Calculated properties

When rhombohedral In₂Al₃P₃As₂ (No. 160) is calculated with PBEsol, the calculated minimum vertical band gap is 1.402 eV.
When the (0001) surface plane of beta-Ge₃N₄ (thickness t = 7.7 Å) is calculated with PBE, the calculated minimum vertical band gap is 0.852 eV.
When alpha-CdSO₄ is calculated with r2SCANh+D4, the calculated minimum vertical band gap is 5.279 eV.
We ran PBEsol on the (1 0 0) surface plane of orthorhombic PbSn₃O₈ (No. 65) (thickness t = 10.2 Å) and found that its calculated minimum vertical band gap is 0.550 eV.